Within mBJ, Y₂Mg₃As₄ [P4̄3m] is found to have a m_e* of 0.50 mₑ.

Within GFN1-xTB (tight binding), SnSi₅C₆ [P3m1] (-2.4% (0001) biaxial strain) is found to have a m_e* of 0.90 mₑ.

Within RPBE, Sc₂O₂Se [I4/mmm] is found to have a m_e* of 3.04 mₑ.

pretulite (scandium(III) phosphate) (+1% (001) biaxial strain) was studied in LDA (remark: doubtful), where its m_e* equals 4.05 mₑ.

Within PBEsol+U, Hf₂CaBaO₆ [Fm3̄m] is found to have a m_e* of 0.48 mₑ.

Within r2SCAN, Ga₂BP₃ [Imm2] (at a pressure of 5 GPa) is found to have a m_e* of 0.33 mₑ.

Within PBE, ZnPbSSe [Pmm2] is found to have a m_e* of 0.33 mₑ.

CSiO₄ [C222₁] was studied in LDA, where its m_e* equals 1.08 mₑ.

AlGa₂N₃ [C2/c] (constrained to the Sc₂AlN₃ lattice) was studied in LDA, where its m_e* equals 0.23 mₑ.

caesium tetrachloromercurate (Cs₂HgCl₄) [P2₁] was studied in LDA (remark: doubtful: it relaxed to a cell whose proportions differ from the given one's by over 8%), where its m_e* equals 0.47 mₑ.

AlYLa₂O₆ [Amm2] was studied in r2SCAN, where its m_e* equals 0.74 mₑ.

In experiments on unstrained WO3 (P21/c), the electron mass is 0.9 m_e (298 K, approximate value). α-tungstia [P4/ncc] (+1.5% (100) biaxial strain) was studied in PBE (remark: doubtful), where its m_e* equals 0.25 mₑ.